Relaxed structures from a DFT study of interstitial B near the interface of SiO2 on Si(001) (model 2)

They can include metastable forms and reference structures, such as a clean host or a free molecule. Learned potentials proposed many of the starting structures, and made any amorphous part.

A periodic cell (BH6O84Si167, charge +1), relaxed in r2SCAN:
258
Lattice="12.1738 0 0 0 12.1738 0 0.0833 -0.0539 29.9199" pbc="T T T"
H 12.079 8.161 0.052
Si 9.023 6.942 0.251
Si 6.999 10.729 0.546
Si 4.093 5.231 0.68
O 7.803 7.907 0.717
Si 0.921 0.386 0.821
O 8.584 5.55 0.948
H 3.507 1.209 1.141
Si 10.052 2.983 1.099
O 3.872 6.788 1.058
Si 11.137 7.733 1.099
O 2.035 11.402 1.136
Si 4.892 1.743 1.216
Si 0.011 4.068 1.223
Si 10.896 11.619 1.253
O 2.981 9.08 1.883
Si 7.287 8.841 1.972
Si 6.137 0.044 2.207
Si 8.725 4.558 2.241
Si 1.127 2.31 2.298
Si 4.728 3.738 2.373
Si 3.535 7.631 2.412
Si 2.507 10.545 2.445
Si 9.92 1.123 2.485
Si 12.043 6.043 2.459
Si 10.984 9.635 2.463
Si 6.732 4.242 3.534
Si 5.576 7.98 3.514
Si 7.927 0.636 3.626
Si 9.028 9.169 3.622
Si 4.35 11.476 3.604
Si 2.953 2.976 3.676
Si 1.79 6.645 3.692
Si 10.27 5.427 3.821
Si 0.632 10.197 3.817
Si 11.648 1.784 3.874
Si 6.13 6.1 4.886
Si 3.683 1.138 4.965
Si 7.316 2.448 4.982
Si 2.39 4.808 5.041
Si 9.637 7.323 5.032
Si 4.938 9.697 5.007
Si 8.499 10.973 5.008
Si 0.058 12.077 5.121
Si 10.976 3.625 5.154
Si 1.224 8.402 5.15
Si 5.502 1.79 6.333
Si 4.296 5.445 6.287
Si 1.908 0.531 6.405
Si 9.12 2.997 6.42
Si 7.86 6.67 6.39
Si 11.504 7.855 6.41
Si 3.108 9.064 6.38
Si 6.716 10.328 6.384
Si 10.345 11.511 6.389
Si 0.622 4.234 6.48
Si 4.905 3.624 7.684
Si 8.513 4.842 7.746
Si 3.689 7.241 7.714
Si 7.29 8.5 7.744
Si 6.124 12.148 7.718
Si 9.755 1.155 7.754
Si 1.258 2.358 7.761
Si 12.149 6.061 7.794
Si 10.949 9.695 7.756
Si 2.507 10.887 7.752
Si 7.944 0.534 9.102
Si 11.597 1.728 9.118
Si 3.1 2.992 9.071
Si 6.707 4.208 9.103
Si 10.332 5.429 9.132
Si 1.844 6.692 9.084
Si 5.477 7.875 9.098
Si 9.122 9.086 9.096
Si 0.641 10.304 9.072
Si 4.334 11.512 9.091
Si 3.707 1.15 10.431
Si 7.321 2.35 10.44
Si 10.963 3.569 10.438
Si 2.478 4.841 10.382
Si 6.128 6.068 10.439
Si 9.748 7.291 10.459
Si 1.246 8.519 10.466
Si 4.904 9.699 10.475
Si 8.548 10.892 10.485
Si 0.036 12.066 10.501
Si 0.661 4.208 11.71
Si 1.915 0.497 11.805
Si 5.517 1.723 11.817
Si 9.145 2.918 11.797
Si 4.294 5.46 11.758
Si 7.937 6.698 11.819
Si 11.569 7.937 11.805
Si 3.059 9.169 11.836
Si 6.731 10.279 11.842
Si 10.382 11.414 11.88
Si 1.322 2.383 13.022
Si 0.044 6.061 12.999
Si 4.898 3.614 13.078
Si 8.548 4.813 13.053
Si 3.698 7.303 13.093
Si 9.765 1.084 13.174
Si 6.049 12.052 13.215
Si 7.415 8.52 13.256
Si 2.45 10.915 13.335
Si 10.961 9.619 13.381
Si 11.722 1.711 14.342
Si 10.424 5.372 14.306
Si 1.827 6.732 14.342
Si 3.104 2.993 14.426
Si 6.763 4.193 14.429
Si 7.91 0.401 14.505
Si 5.524 7.982 14.498
Si 4.292 11.482 14.737
Si 0.605 10.33 14.752
Si 9.145 8.976 14.867
Si 11.126 3.552 15.565
Si 2.447 4.9 15.601
Si 5.765 5.968 15.564
Si 7.409 2.34 15.677
Si 3.688 1.286 15.922
Si 1.27 8.372 15.941
Si 12.184 0.138 16.002
Si 9.77 6.812 15.995
Si 4.924 9.587 16.151
Si 8.536 10.974 16.175
Si 9.376 2.756 16.848
Si 0.634 4.407 16.978
O 8.891 5.738 16.992
Si 3.996 6.015 17.017
Si 5.604 2.034 17.099
Si 10.114 0.399 17.199
Si 11.743 7.273 17.157
Si 1.843 0.86 17.336
Si 3.245 8.277 17.282
Si 6.789 10.042 17.599
O 0.132 5.82 17.693
B 8.999 4.6 17.775
O 5.495 3.462 17.894
O 5.913 0.92 18.218
H 2.246 11.879 18.181
Si 1.595 2.942 18.519
O 11.416 8.15 18.477
Si 4.388 4.393 18.627
O 3.095 3.471 18.921
O 3.011 8.524 18.887
Si 6.005 11.721 19.047
O 8.835 4.684 19.108
O 9.969 10.263 19.13
O 8.913 7.947 19.39
Si 7.362 8.491 19.404
Si 10.501 11.779 19.352
Si 10.327 8.739 19.5
O 6.343 7.223 19.579
O 4.536 11.4 19.657
O 12.065 11.77 19.829
O 0.784 3.019 19.911
O 4.995 4.986 19.997
O 8.011 2.324 20.162
Si 8.955 3.63 20.348
O 7.038 12.012 20.265
O 9.626 0.263 20.545
O 10.456 3.072 20.52
Si 2.952 8.326 20.502
H 7.192 9.339 20.608
Si 5.439 6.398 20.663
O 2.311 0.066 20.824
Si 8.146 0.847 20.863
O 1.468 7.867 20.943
O 11.054 8.749 20.928
O 4.099 7.267 20.974
Si 3.631 11.295 20.994
Si 11.934 2.841 21.136
Si 0.723 -0.007 21.178
O 3.214 9.751 21.196
O 8.502 4.51 21.607
O 0.081 1.373 21.73
Si 12.213 7.934 21.711
O 11.658 6.421 21.796
O 6.313 6.002 21.975
H 7.994 0.942 22.316
O 12.127 3.883 22.332
O 0.599 11.047 22.307
O 4.53 11.716 22.255
Si 7.27 4.84 22.601
O 6.457 3.456 22.844
Si 11.864 5.335 22.965
O 0.135 8.662 23.16
Si 12.189 10.232 23.562
Si 4.56 -0.012 23.804
O 4.903 1.558 23.808
O 1.005 5.794 23.762
O 10.665 10.734 23.788
O 7.973 5.276 23.995
O 10.61 5.383 23.961
Si 6.024 2.637 24.181
O 3.099 11.883 24.434
Si 9.343 4.806 24.747
O 5.674 11.376 24.651
O 9.501 3.188 24.75
O 8.167 10.614 24.775
O 7.274 1.864 24.876
O 6.276 8.849 24.949
O 0.914 10.501 24.886
O 3.121 5.172 25.038
O 5.457 6.347 24.967
Si 9.683 11.087 25.029
O 9.609 0.532 25.218
O 5.383 3.72 25.178
Si 1.54 5.387 25.216
Si 6.691 10.356 25.359
Si 8.793 1.914 25.456
Si 4.625 5.084 25.547
Si 2.341 10.96 25.513
O 0.842 3.968 25.629
Si 5.992 7.571 25.88
O 3.257 9.684 25.905
O 9.297 5.416 26.243
O 1.213 6.611 26.225
O 10.276 10.184 26.231
O 2.838 2.463 26.474
O 7.35 7.18 26.663
O 0.384 1.541 26.842
Si 1.306 2.895 26.761
O 2.107 11.752 26.899
O 8.751 2.222 27.038
O 4.844 7.914 26.969
O 6.641 10.495 26.991
H 3.544 2.574 27.121
O 4.645 5.169 27.164
Si 8.243 6.006 27.319
Si 3.695 8.985 27.311
O 11.982 8.496 27.518
Si 1.051 7.42 27.617
Si 11.087 9.864 27.581
Si 0.856 0.219 27.687
O 7.25 4.794 27.759
O 11.965 11.196 27.88
O 2.394 8.274 27.956
O 5.382 2.897 28.073
O 1.15 3.673 28.154
Si 5.716 4.491 28.156
O 5.497 0.278 28.259
O 4.373 10.058 28.333
Si 5.802 10.846 28.362
O 9.239 0.137 28.509
Si 8.847 1.709 28.549
O 9.067 6.623 28.568
O 0.888 6.26 28.757
O 9.957 9.768 28.765
Si 5.836 1.663 29.035
O 1.248 0.736 29.175
O 7.426 1.829 29.304
Si 1.294 4.768 29.309
O 9.861 2.624 29.412
O 5.476 5.088 29.629
Si 9.357 11.075 29.591
O 2.858 4.71 29.782

A periodic cell (BH6O84Si167, charge +1), relaxed in r2SCAN:
258
Lattice="12.1738 0 0 0 12.1738 0 0.0833 -0.0539 29.9199" pbc="T T T"
H 12.081 8.186 0.065
Si 9.041 6.943 0.242
Si 7.012 10.729 0.543
Si 4.107 5.22 0.679
O 7.812 7.902 0.699
Si 0.926 0.389 0.811
O 8.597 5.545 0.926
O 3.85 6.774 1.049
H 3.509 1.206 1.111
Si 10.062 2.988 1.099
Si 11.141 7.74 1.106
O 2.033 11.398 1.128
Si 4.893 1.737 1.212
Si 0.021 4.072 1.238
Si 10.901 11.622 1.25
O 2.972 9.075 1.871
Si 7.288 8.833 1.957
Si 6.134 0.037 2.204
Si 8.725 4.563 2.229
Si 1.127 2.304 2.299
Si 4.728 3.728 2.373
Si 3.526 7.627 2.401
Si 2.501 10.539 2.438
Si 9.914 1.124 2.477
Si 12.042 6.049 2.464
Si 10.977 9.641 2.466
Si 6.731 4.242 3.524
Si 5.569 7.976 3.5
Si 7.92 0.637 3.622
Si 9.017 9.17 3.618
Si 4.342 11.469 3.597
Si 2.948 2.972 3.674
Si 1.787 6.65 3.692
Si 10.262 5.434 3.815
Si 0.627 10.199 3.815
Si 11.639 1.783 3.869
Si 6.12 6.098 4.876
Si 3.67 1.131 4.96
Si 7.303 2.45 4.976
Si 2.382 4.809 5.032
Si 9.627 7.326 5.029
Si 4.926 9.69 5
Si 8.483 10.972 5.005
Si 10.963 3.628 5.144
Si 1.213 8.403 5.149
Si 0.042 12.078 5.117
Si 5.482 1.794 6.327
Si 4.284 5.444 6.279
Si 1.889 0.532 6.398
Si 9.106 3.001 6.408
Si 7.848 6.67 6.381
Si 11.492 7.858 6.409
Si 3.094 9.065 6.379
Si 6.698 10.326 6.381
Si 10.329 11.51 6.385
Si 0.61 4.241 6.465
Si 9.734 1.161 7.741
Si 1.246 2.368 7.744
Si 4.877 3.624 7.684
Si 8.492 4.84 7.739
Si 3.672 7.236 7.707
Si 7.274 8.496 7.738
Si 2.478 10.887 7.746
Si 6.095 12.149 7.709
Si 12.134 6.059 7.79
Si 10.933 9.697 7.755
Si 7.916 0.545 9.084
Si 11.584 1.742 9.088
Si 3.066 3.005 9.08
Si 6.681 4.208 9.093
Si 10.312 5.426 9.123
Si 1.828 6.685 9.081
Si 5.458 7.87 9.087
Si 9.105 9.084 9.091
Si 0.619 10.298 9.082
Si 4.295 11.527 9.079
Si 3.678 1.162 10.436
Si 7.282 2.349 10.434
Si 10.943 3.563 10.427
Si 2.441 4.848 10.411
Si 6.089 6.056 10.434
Si 4.863 9.702 10.436
Si 9.725 7.283 10.452
Si 1.228 8.502 10.469
Si 8.521 10.904 10.457
Si 12.197 12.097 10.475
Si 0.605 4.219 11.736
Si 1.885 0.511 11.812
Si 5.475 1.751 11.829
Si 9.117 2.915 11.772
Si 4.263 5.454 11.778
Si 7.902 6.69 11.796
Si 11.548 7.904 11.808
Si 3.054 9.136 11.825
Si 6.681 10.303 11.785
Si 10.364 11.455 11.828
Si 1.301 2.403 13.045
Si 8.502 4.789 13.027
Si 4.882 3.624 13.126
Si 12.138 6.04 13.08
Si 3.689 7.296 13.122
Si 9.714 1.086 13.165
Si 7.33 8.542 13.168
Si 5.996 12.054 13.191
Si 10.981 9.677 13.282
Si 2.45 10.896 13.294
Si 11.674 1.719 14.329
Si 6.726 4.261 14.441
Si 10.272 5.406 14.389
Si 1.8 6.697 14.356
Si 7.835 0.411 14.503
Si 3.072 3.017 14.474
Si 5.515 7.926 14.499
Si 9.121 9.088 14.632
Si 0.631 10.281 14.696
Si 4.257 11.466 14.727
Si 11.082 3.567 15.598
Si 7.295 2.365 15.676
Si 2.53 4.951 15.691
Si 6.344 6.158 15.795
Si 9.393 7.06 15.83
Si 0.065 0.089 15.917
Si 3.649 1.263 15.931
Si 1.157 8.306 15.943
Si 4.854 9.546 16.106
Si 8.452 10.879 16.083
O 7.871 6.58 16.414
Si 9.421 2.274 16.661
Si 0.587 4.478 16.962
Si 4.215 6.002 17.032
Si 10.185 0.052 17.088
Si 11.456 7.288 17.095
Si 5.537 1.989 17.153
Si 1.792 0.907 17.344
Si 3.203 8.198 17.27
O 12.051 5.837 17.595
Si 6.731 9.939 17.56
O 5.288 3.309 18.073
O 6.059 0.848 18.169
B 9.311 3.368 18.197
H 2.163 11.948 18.229
O 11.273 8.167 18.447
Si 1.421 3.001 18.547
Si 4.256 4.385 18.722
O 2.982 8.521 18.869
Si 6.056 11.65 19.01
O 2.861 3.605 19.066
O 9.247 4.11 19.211
O 9.854 10.216 19.297
Si 10.515 11.692 19.341
O 8.811 7.862 19.408
Si 7.256 8.401 19.388
Si 10.213 8.667 19.543
O 6.258 7.122 19.61
O 4.574 11.415 19.628
O 0.401 2.939 19.824
O 12.067 11.713 19.844
O 4.909 4.909 20.114
O 7.099 11.895 20.238
O 9.674 0.346 20.446
Si 2.913 8.331 20.479
O 7.939 2.239 20.587
H 7.068 9.267 20.578
Si 5.332 6.351 20.717
O 2.34 0.007 20.795
Si 8.954 3.472 20.752
O 1.409 7.951 20.921
Si 8.173 0.66 20.971
O 3.99 7.221 20.977
O 10.947 8.602 20.962
Si 3.683 11.273 20.969
O 3.284 9.73 21.179
Si 0.768 12.082 21.178
Si 11.981 2.766 21.318
O 10.369 2.975 21.273
O 8.32 4.711 21.501
Si 12.178 7.88 21.718
O 0.221 1.293 21.812
O 11.75 6.325 21.783
O 6.165 6.047 22.084
O 4.567 11.723 22.232
O 0.632 10.929 22.272
H 8.091 0.475 22.421
O 0.303 3.862 22.374
Si 7.19 4.927 22.657
O 6.493 3.486 22.915
Si 11.991 5.28 22.982
O 0.066 8.601 23.175
Si 12.195 10.18 23.557
Si 4.58 -0.02 23.787
O 4.909 1.556 23.802
O 1.032 5.869 23.838
O 10.694 10.754 23.782
O 10.664 5.24 23.887
O 8.022 5.339 23.982
Si 6.025 2.627 24.218
O 3.121 11.854 24.41
O 5.703 11.37 24.626
O 9.449 3.171 24.733
Si 9.374 4.793 24.724
O 8.195 10.596 24.764
O 7.257 1.822 24.905
O 6.294 8.844 24.944
O 0.944 10.451 24.863
O 5.502 6.329 24.993
Si 9.706 11.079 25.028
O 3.153 5.183 25.076
O 9.613 0.523 25.23
O 5.383 3.701 25.223
Si 1.576 5.406 25.27
Si 6.714 10.352 25.347
Si 8.78 1.896 25.472
Si 2.359 10.938 25.497
O 0.874 3.976 25.634
Si 4.654 5.084 25.585
Si 6.027 7.572 25.89
O 3.282 9.674 25.909
O 9.345 5.423 26.214
O 10.311 10.167 26.218
O 1.255 6.609 26.296
O 2.851 2.47 26.546
O 7.4 7.192 26.655
O 0.397 1.551 26.839
Si 1.313 2.909 26.786
O 2.107 11.749 26.868
O 8.761 2.226 27.046
O 4.881 7.92 26.978
O 6.666 10.502 26.977
H 3.554 2.626 27.184
O 4.68 5.184 27.198
Si 8.293 6.013 27.303
Si 3.729 8.991 27.32
O 12.017 8.508 27.545
Si 11.107 9.867 27.585
Si 0.871 0.224 27.676
Si 1.088 7.438 27.674
O 7.291 4.81 27.753
O 11.973 11.208 27.872
O 2.434 8.293 27.988
O 5.427 2.913 28.085
O 5.542 0.292 28.246
O 1.109 3.706 28.159
Si 5.763 4.505 28.179
O 4.404 10.078 28.327
Si 5.837 10.86 28.355
O 9.247 0.137 28.505
Si 8.866 1.711 28.558
O 9.115 6.625 28.554
O 0.928 6.287 28.821
O 9.966 9.772 28.756
Si 5.864 1.67 29.044
O 1.268 0.735 29.165
O 7.453 1.838 29.327
Si 1.312 4.774 29.333
O 9.89 2.625 29.407
Si 9.367 11.077 29.59
O 5.514 5.097 29.652
O 2.891 4.676 29.757

A periodic cell (BH6O84Si167, net moment 1 μB), relaxed in r2SCAN:
258
Lattice="12.1738 0 0 0 12.1738 0 0.0833 -0.0539 29.9199" pbc="T T T"
H 12.076 8.143 0.04
Si 9.024 6.937 0.262
Si 7.002 10.725 0.541
Si 4.103 5.237 0.691
O 7.805 7.898 0.734
Si 0.932 0.383 0.824
O 8.593 5.538 0.949
H 3.525 1.209 1.148
Si 10.057 2.978 1.108
O 3.905 6.798 1.062
Si 11.142 7.728 1.101
O 2.049 11.402 1.141
Si 4.909 1.744 1.224
Si 0.017 4.065 1.219
Si 10.904 11.614 1.253
O 3.001 9.085 1.881
Si 7.294 8.844 1.984
Si 6.152 0.04 2.212
Si 1.139 2.31 2.296
Si 8.736 4.556 2.252
Si 4.742 3.739 2.379
Si 3.553 7.638 2.417
Si 9.932 1.117 2.491
Si 12.056 6.039 2.457
Si 10.998 9.633 2.466
Si 2.522 10.546 2.452
Si 6.745 4.242 3.544
Si 5.59 7.984 3.527
Si 7.942 0.631 3.637
Si 9.041 9.173 3.629
Si 4.365 11.475 3.611
Si 2.965 2.974 3.678
Si 1.805 6.648 3.685
Si 10.284 5.429 3.825
Si 0.647 10.197 3.821
Si 11.661 1.784 3.876
Si 6.148 6.101 4.895
Si 3.699 1.138 4.972
Si 7.329 2.446 4.992
Si 2.408 4.814 5.034
Si 9.654 7.327 5.038
Si 4.956 9.7 5.019
Si 8.519 10.972 5.027
Si 0.074 12.08 5.126
Si 10.991 3.627 5.158
Si 1.24 8.4 5.15
Si 5.514 1.791 6.347
Si 4.311 5.444 6.29
Si 1.924 0.532 6.41
Si 9.136 2.997 6.426
Si 7.879 6.672 6.399
Si 11.522 7.86 6.416
Si 3.123 9.059 6.384
Si 6.732 10.33 6.402
Si 10.371 11.51 6.406
Si 0.642 4.247 6.472
Si 1.286 2.377 7.749
Si 4.919 3.629 7.696
Si 3.707 7.236 7.718
Si 6.132 12.149 7.738
Si 9.772 1.157 7.764
Si 8.533 4.843 7.755
Si 12.169 6.067 7.797
Si 7.31 8.501 7.759
Si 10.984 9.694 7.778
Si 2.52 10.88 7.752
Si 7.958 0.538 9.116
Si 11.63 1.754 9.097
Si 3.111 3.004 9.085
Si 6.724 4.213 9.109
Si 10.356 5.434 9.136
Si 1.863 6.693 9.092
Si 5.492 7.866 9.104
Si 9.147 9.09 9.107
Si 0.683 10.289 9.107
Si 4.33 11.505 9.102
Si 3.704 1.149 10.436
Si 10.989 3.574 10.439
Si 2.489 4.855 10.404
Si 7.331 2.356 10.45
Si 6.149 6.066 10.455
Si 9.781 7.296 10.467
Si 1.31 8.501 10.515
Si 4.906 9.684 10.477
Si 8.564 10.893 10.497
Si 0.081 12.104 10.471
Si 0.667 4.221 11.735
Si 1.921 0.514 11.837
Si 5.513 1.71 11.806
Si 9.164 2.943 11.793
Si 4.308 5.46 11.772
Si 7.97 6.707 11.823
Si 11.604 7.936 11.82
Si 6.728 10.251 11.835
Si 10.43 11.491 11.824
Si 3.137 9.107 11.922
Si 1.298 2.397 13.071
Si 4.879 3.585 13.052
Si 8.557 4.82 13.062
Si 0.05 6.063 13.051
Si 9.763 1.109 13.167
Si 3.86 7.259 13.227
Si 6.042 12.024 13.189
Si 7.441 8.523 13.265
Si 11.062 9.737 13.287
Si 2.494 10.914 13.345
Si 6.714 4.164 14.343
Si 11.656 1.799 14.393
Si 3.106 2.981 14.446
Si 10.375 5.452 14.377
Si 1.885 6.712 14.351
Si 7.896 0.375 14.461
Si 5.758 7.772 14.701
Si 9.241 9.204 14.688
Si 0.652 10.367 14.762
Si 4.333 11.436 14.753
Si 7.333 2.303 15.561
Si 2.493 4.895 15.647
Si 11.017 3.626 15.674
Si 9.882 7.238 15.766
Si 3.677 1.244 15.934
Si 1.366 8.387 15.931
Si 12.146 0.186 16.011
Si 6.291 5.745 15.997
Si 5.016 9.512 16.143
Si 8.542 11.007 16.155
Si 9.193 2.775 16.85
Si 0.61 4.469 16.974
Si 4.135 5.933 16.982
Si 5.599 1.983 17.088
O 7.518 5.353 17.108
Si 11.776 7.373 17.102
Si 10.053 0.439 17.207
Si 1.803 0.907 17.335
Si 3.35 8.201 17.265
O 0.092 5.9 17.637
Si 6.839 9.994 17.599
B 8.247 4.412 17.808
O 5.46 3.341 17.994
O 6.058 0.839 18.136
H 2.162 11.933 18.206
O 11.455 8.246 18.429
Si 1.562 3.007 18.517
Si 4.384 4.37 18.657
O 3.064 8.464 18.866
O 3.055 3.5 18.975
Si 6.025 11.675 19.026
O 8.416 4.564 19.143
O 9.899 10.256 19.145
Si 10.442 11.773 19.348
O 8.966 7.886 19.386
Si 7.415 8.445 19.39
Si 10.345 8.744 19.472
O 6.369 7.2 19.577
O 4.514 11.459 19.6
O 12.013 11.739 19.81
O 0.734 3.08 19.904
O 5.005 4.964 20.033
O 7.001 11.938 20.3
O 7.912 2.254 20.352
O 10.376 3.084 20.375
Si 8.837 3.581 20.372
Si 2.988 8.314 20.478
O 9.593 0.238 20.575
H 7.264 9.289 20.601
Si 5.464 6.384 20.663
O 2.268 0.075 20.783
Si 8.1 0.749 20.947
O 1.505 7.851 20.937
O 11.096 8.763 20.893
Si 3.605 11.319 20.933
O 4.14 7.277 20.994
Si 0.678 0.007 21.137
Si 11.831 2.857 21.064
O 3.218 9.767 21.134
O 12.177 1.388 21.654
O 8.55 4.487 21.671
Si 0.069 7.943 21.685
O 11.658 6.442 21.792
O 6.349 6.006 21.979
O 4.488 11.745 22.211
O 11.95 3.873 22.295
O 0.583 11.095 22.308
H 7.959 0.742 22.407
Si 7.29 4.848 22.622
O 6.466 3.471 22.868
Si 11.821 5.333 22.943
O 0.165 8.681 23.132
Si 12.192 10.245 23.543
O 1.003 5.71 23.72
Si 4.554 -0.014 23.764
O 4.921 1.549 23.798
O 10.661 10.72 23.785
O 7.97 5.293 24.028
O 10.605 5.433 23.987
Si 6.027 2.637 24.189
O 3.105 11.889 24.425
O 5.671 11.347 24.587
O 9.508 3.2 24.746
Si 9.347 4.82 24.761
O 8.166 10.615 24.774
O 7.277 1.875 24.898
O 6.286 8.833 24.937
O 0.914 10.51 24.873
O 3.106 5.167 25.049
O 5.447 6.334 24.964
Si 9.682 11.089 25.021
O 9.612 0.537 25.2
O 5.359 3.704 25.189
Si 1.519 5.361 25.195
Si 6.682 10.349 25.334
Si 8.805 1.923 25.452
Si 2.344 10.963 25.497
O 0.829 3.949 25.639
Si 4.612 5.075 25.55
Si 5.992 7.558 25.87
O 3.261 9.685 25.885
O 1.17 6.603 26.178
O 10.273 10.197 26.233
O 9.306 5.408 26.267
O 2.837 2.436 26.447
O 7.346 7.166 26.66
Si 1.313 2.877 26.762
O 0.383 1.528 26.852
O 2.112 11.744 26.89
O 8.788 2.223 27.035
O 4.845 7.912 26.955
O 6.61 10.505 26.965
H 3.551 2.54 27.084
O 4.639 5.166 27.167
Si 8.239 5.999 27.328
Si 3.69 8.978 27.289
O 11.969 8.484 27.501
Si 1.036 7.405 27.581
Si 11.085 9.859 27.577
Si 0.864 0.205 27.689
O 7.245 4.783 27.757
O 2.384 8.255 27.912
O 11.977 11.179 27.883
O 5.372 2.89 28.073
O 1.198 3.651 28.159
Si 5.71 4.483 28.156
O 5.478 0.272 28.262
O 4.36 10.047 28.323
Si 5.789 10.841 28.352
O 9.251 0.133 28.508
Si 8.858 1.705 28.546
O 9.053 6.625 28.577
O 0.885 6.242 28.72
O 9.958 9.763 28.763
Si 5.832 1.657 29.035
O 1.263 0.721 29.174
O 7.426 1.82 29.279
Si 1.301 4.764 29.304
O 9.859 2.621 29.421
O 5.478 5.083 29.629
Si 9.362 11.072 29.593
O 2.858 4.734 29.798
